[DD-r²SCANH] SrGeO2 [Pmmn]: calculated electronic band gap = 3.97 eV
[PBEsol] Ta2ZrAsP2 [Amm2]: calculated electronic band gap = 0.00 eV
[HSE06] SrCaO2 [P4/mmm]: volume = 15.6 A^3/atom
[PBEsol] HfTa3CN3 [Pm-3m]: bulk modulus = 336 GPa